{"compound": "Al on the W site at the coincidence interface between tetragonal WSi2(110) and Ta-terminated TaN(0001) in the WC structure", "system": "one solute per 0.71 nm² of interface, lattice-matched at 4:9 surface cells with a 0.2° twist, mismatch strain of 3.1% and 2.3% taken up by TaN", "method": "DFT (PBEsol)", "remark": "the same calculation in r2SCAN missed its lab check; an idealized interface, with no sites tried inside the TaN; the conductor would break within itself first", "ΔW_sep per solute atom (Rice-Wang), solute on the WSi2 fracture surface, negative for embrittlement [eV]": -1.23}
{"compound": "cleavage of the Si–N bond of the silicon nitride cluster model SiF3-N(SiH3)2 by HF in aqueous solution", "system": "1 M etchant, 6 more waters treated explicitly, associative channel", "method": "ωB97M-V/C-PCM//B3LYP-D4", "remark": "this method missed its lab check; no saddle was found, so a constrained structure stands in for it", "ΔG_TS1 referenced to the separate reactants (Si–F bond making and H transfer, T = 25 °C) [kJ/mol]": 36.0}
{"compound": "aqueous [Mo(C6H4O2)(OH)2(H2O)2]", "system": "distorted octahedral, triplet, ligand bound by 2 phenolic O; ligand, in any protonation state: catecholate", "method": "B3LYP-D4/C-PCM with no outer waters", "bond length r(O-H) at the H bearing the most positive charge [Å]": 0.973, "zero-point energy (ZPE) [kJ/mol]": 426.6, "ligancy of Mo": 6}
{"compound": "monoclinic-phase WO3(001) with no adsorbates", "system": "reaction H2 → H* + H* (dissociative adsorption), 1.08 nm² surface cell", "method": "r2SCAN+rVV10", "remark": "not checked against measurements", "E_ads of the unreacted molecule (negative = bound) [eV]": -0.19, "reaction energy relative to the separated reactants [eV]": 0.80}